Calculated properties

alpha-Ta5Si3 (I4/mcm) | r²SCAN | u_rms,∥c(Ta, 298 K) 0.053 Å | root-mean-square displacement of tantalum perpendicular to the c axis at 298 K 0.052 Å | u_rms,∥c(Si, 298 K) 0.061 Å | root-mean-square displacement of silicon perpendicular to the c axis at 298 K 0.055 Å
orthorhombic magnesium zinc selenide (MgZnSe2) (Pna2_1, #33) | r2SCAN+rVV10 | u_rms(Se) along a at 298 K 0.108 Å | b-axis RMS displacement of Se at 298 K 0.107 Å | u_rms,∥c(Se, 298 K) 0.108 Å
AgInGa4Te8 (C2) | r2SCAN+rVV10 | u_rms(Ag) along a at 298 K 0.156 Å | b-axis RMS displacement of Ag at 298 K 0.153 Å | u_rms,∥c(Ag, 298 K) 0.152 Å | u_rms(In) along a at 298 K 0.118 Å | b-axis RMS displacement of In at 298 K 0.129 Å | u_rms,∥c(In, 298 K) 0.118 Å
orthorhombic ZnGaON (Pca2_1, #29) | r²SCAN | u_rms(O) along a at 298 K 0.074 Å | b-axis RMS displacement of O at 298 K 0.070 Å | u_rms,∥c(O, 298 K) 0.078 Å | u_rms(N) along a at 298 K 0.067 Å | b-axis RMS displacement of N at 298 K 0.071 Å | u_rms,∥c(N, 298 K) 0.066 Å
tetragonal cobalt manganese chromium oxide (CoMnCrO4) (P4_122, #91) | r2SCAN+U | u_rms,∥c(O, 298 K) 0.072 Å | root-mean-square displacement of oxygen perpendicular to the c axis at 298 K 0.070 Å
orthorhombic barium scandium sulfide (BaSc2S4) (Pnma, #62) | r²SCAN | u_rms(Ba) along a at 298 K 0.087 Å | b-axis RMS displacement of Ba at 298 K 0.083 Å | u_rms,∥c(Ba, 298 K) 0.096 Å | u_rms(Sc) along a at 298 K 0.088 Å | b-axis RMS displacement of Sc at 298 K 0.083 Å | u_rms,∥c(Sc, 298 K) 0.085 Å
monoclinic Ga4SiO8 (C2/m, #12) | r²SCAN | u_rms(O) along a at 298 K 0.074 Å | b-axis RMS displacement of O at 298 K 0.065 Å | u_rms,∥c(O, 298 K) 0.075 Å
Li2SiF6 (P321) | r²SCAN | u_rms,∥c(Li, 298 K) 0.130 Å | root-mean-square displacement of lithium perpendicular to the c axis at 298 K 0.125 Å | u_rms,∥c(Si, 298 K) 0.087 Å | root-mean-square displacement of silicon perpendicular to the c axis at 298 K 0.080 Å | u_rms,∥c(F, 298 K) 0.108 Å | root-mean-square displacement of fluorine perpendicular to the c axis at 298 K 0.103 Å
rhombohedral strontium calcium manganese oxide (Sr3CaMnO6) (R-3c, #167) | r2SCAN+U | u_rms,∥c(Sr, 298 K) 0.075 Å | root-mean-square displacement of strontium perpendicular to the c axis at 298 K 0.073 Å | u_rms,∥c(Ca, 298 K) 0.060 Å | root-mean-square displacement of calcium perpendicular to the c axis at 298 K 0.076 Å | u_rms,∥c(Mn, 298 K) 0.055 Å | root-mean-square displacement of manganese perpendicular to the c axis at 298 K 0.059 Å
orthorhombic dysprosium titanium oxide (Dy2TiO5) (Pnma, #62) | r²SCAN | u_rms(O) along a at 298 K 0.079 Å | b-axis RMS displacement of O at 298 K 0.072 Å | u_rms,∥c(O, 298 K) 0.080 Å
monoclinic niobium molybdenum oxide (Nb2MoO6) (P2/c, #13) | r2SCAN+U | u_rms(O) along a at 298 K 0.076 Å | b-axis RMS displacement of O at 298 K 0.073 Å | u_rms,∥c(O, 298 K) 0.073 Å
monoclinic strontium copper oxide (Sr4Cu2O7) (P2_1/c, #14) | r²SCAN | u_rms(Sr) along a at 298 K 0.070 Å | b-axis RMS displacement of Sr at 298 K 0.083 Å | u_rms,∥c(Sr, 298 K) 0.080 Å | u_rms(Cu) along a at 298 K 0.062 Å | b-axis RMS displacement of Cu at 298 K 0.066 Å | u_rms,∥c(Cu, 298 K) 0.067 Å
Ag2VO2(AsO4) (P-1) | r²SCAN | u_rms(Ag) along a at 298 K 0.176 Å | b-axis RMS displacement of Ag at 298 K 0.175 Å | u_rms,∥c(Ag, 298 K) 0.212 Å | u_rms(V) along a at 298 K 0.080 Å | b-axis RMS displacement of V at 298 K 0.107 Å | u_rms,∥c(V, 298 K) 0.094 Å
tetragonal intermetallic CaFe4Al8 (I4/mmm, #139) | r²SCAN | u_rms,∥c(Ca, 298 K) 0.080 Å | root-mean-square displacement of calcium perpendicular to the c axis at 298 K 0.075 Å | u_rms,∥c(Fe, 298 K) 0.063 Å | root-mean-square displacement of iron perpendicular to the c axis at 298 K 0.066 Å | u_rms,∥c(Al, 298 K) 0.079 Å | root-mean-square displacement of aluminum perpendicular to the c axis at 298 K 0.076 Å
V2Te2O7F2 (P-1) | r2SCAN+U+rVV10 | u_rms(O) along a at 298 K 0.111 Å | b-axis RMS displacement of O at 298 K 0.148 Å | u_rms,∥c(O, 298 K) 0.107 Å | u_rms(F) along a at 298 K 0.099 Å | b-axis RMS displacement of F at 298 K 0.114 Å | u_rms,∥c(F, 298 K) 0.119 Å
tetragonal ZnRuSbO6 (P4_2nm, #102) | r²SCAN | u_rms,∥c(O, 298 K) 0.066 Å | root-mean-square displacement of oxygen perpendicular to the c axis at 298 K 0.080 Å